## gas-phase dissociation Mo(iPrCp)H2 → MoH2 + iPrCp
B2GP-PLYP-D3(BJ)//ωB97X-D3(BJ) results
remark: not checked against measurements
bond strength (BDE, 0 K): 3.68 eV

## gas-phase dissociation (SiMeCl2)2 → SiMeCl2 + SiMeCl2, parent molecule: 1,1,2,2-tetrachloro-1,2-dimethyldisilane
r²SCAN-D4//ωB97X-D3(BJ) results
remark: not checked against measurements
bond strength (BDE, 0 K): 3.09 eV